Simulation summary

CaAlGe (calcium aluminum germanide) (P6̄m2) | r²SCAN, from the optical spectrum | plasma energy of the free electrons 4.42 eV
ordered LiBr₀.₇₅Cl₀.₂₅ (Pm3̄m) | HSE06, on the structure from r²SCAN+rVV10 | electronic permittivity in HSE06 3.17
ordered W₀.₅Mo₀.₅S₂ (Pmm2) | r²SCAN+D4 | net moment 0.00 μB per atom
CsBi₃S₅ (cesium bismuth sulfide) (Pnma) | r²SCAN+rVV10 | lowest optical vibration at Γ 18 cm⁻¹ | highest vibration at Γ, with the longitudinal shift 315 cm⁻¹ | mean frequency of the polar vibrations 93 cm⁻¹
Li₈Ba intermetallic (P3̄m1) | r²SCAN | largest atomic moment 0.14 μB | magnetisation 0.03 T | size of the spin polarisation at Fermi level 17 % | lead of parallel spins over the best other order 18 meV per magnetic atom
PbSnI₄ (lead tin iodide) (P2₁/m) | HSE06+D3 | net moment 0.00 μB per atom
Na₂BeCl₄ (sodium beryllium chloride) (Pna2₁) | r²SCAN | electronic permittivity 2.39 | lowest optical vibration at Γ 29 cm⁻¹ | highest vibration at Γ, with the longitudinal shift 606 cm⁻¹
K3NaF4 (R-3m) | HSE06 | computed least direct gap 8.13 eV
AgCaBr₃ (silver calcium bromide) (P6̄c2), temperature: 300 | PET-OMAD, anharmonic (SCPH), static frequency at 300 K (on a structure that the potential relaxed and DFT didn't) | static frequency of the lowest optical mode at Γ at 300 K by SCPH in a learned potential 33 cm⁻¹
ordered Cs₀.₅K₀.₅NaTe (P4mm) | r²SCAN+rVV10, quasi-harmonic to first order | mean linear thermal expansion at 300 K by r2SCAN 28.8 10⁻⁶/K | mean Grüneisen parameter at 300 K by r2SCAN 1.42 | thermal pressure coefficient at 300 K by r2SCAN 1.54 MPa/K
SnSO₄ (C2/c) | r²SCAN+rVV10 | net moment 0.00 μB per atom
RbNa2Ag3Sb2 (R-3m) | r²SCAN+rVV10 | net moment 0.00 μB per atom
defect chalcopyrite Ga₂CdS₄ (I4̄) | r²SCAN | energy of formation -0.85 eV per atom
Rb2NaZn3P3 (P-62m) | rev-vdW-DF2 | volume 24.5 Å³ per atom
Ga₂SiF₆ (Fm3̄m) | G₀W₀@r²SCAN (with r²SCAN's spin-orbit coupling added) | computed least direct gap by G0W0 with spin-orbit coupling 7.41 eV | computed excess of the least direct gap over the band gap by G0W0 with spin-orbit coupling 0.00 eV
K₂HfSe₃ (potassium hafnium selenide) (C2/m) | r²SCAN+rVV10 | density 4.91 g/cm³ | energy above competing phases -56 meV/atom | cohesive energy 4.34 eV/atom
MgPt₅As (magnesium platinum arsenide) (P4/mmm) | r²SCAN | energy of formation -0.53 eV per atom
Tl4SiO4 (P42/n) | r²SCAN, averaged at 300 K | mean hole mass 1.47 mₑ
Rb4AgPbBi2 (Pma2) | r²SCAN+rVV10 | net moment 0.00 μB per atom
Sm₂ONBr (P3m1) | r²SCAN | energy of formation -2.62 eV per atom
KMgI3 (R-3c) | r²SCAN+rVV10 | computed least direct gap 2.93 eV
Lu₂B₂N (R3̄m) | r²SCAN | energy of formation -1.24 eV per atom
ScBi₂O₄Br (P4/mmm) | r²SCAN | volume 16.5 Å³ per atom
YPt intermetallic (Cmcm) | r²SCAN | density 10.66 g/cm³ | energy above competing phases 10 meV/atom | states at Fermi level 0.68 per eV per atom
KBiSe2 (R-3m) | r²SCAN+rVV10 | density 5.62 g/cm³ | energy above competing phases -66 meV/atom | cohesive energy 3.15 eV/atom
Li₃AgBr₄ (lithium silver bromide) (Pm3̄m) | r²SCAN+rVV10, averaged at 300 K | mean hole mass 0.58 mₑ
K2NaLi(SO4)2 (P3) | r²SCAN | electronic permittivity 2.34 | lowest optical vibration 53 cm⁻¹ | highest vibration at Γ, with the longitudinal shift 1249 cm⁻¹ | polar coupling factor 1/ε∞ − 1/ε0 0.342
Ra2SnO4 (I4/mmm) | an optimally tuned hybrid (PBE-based) | tuned share of exact exchange at short range 23.4 % | spread of the Wannier function that it's tuned on 1.59 Å²
powellite (MoCaO₄) | r²SCAN | energy of formation -2.75 eV per atom [measured: formation enthalpy = -369.5 kcal/mol (298 K)]
KNbN₂ (potassium niobium nitride) (Pna2₁) | HSE06 | net moment 0.00 μB per atom
ScRu₆P₄ (scandium ruthenium phosphide) (P6̄m2) | r²SCAN | density 8.58 g/cm³ | energy above competing phases -4 meV/atom | cohesive energy 5.82 eV/atom | states at Fermi level 0.38 per eV per atom
GaTeCl (Pca2₁) | r²SCAN+D4 | computed Kane energy of the transition across the least direct gap 0.59 eV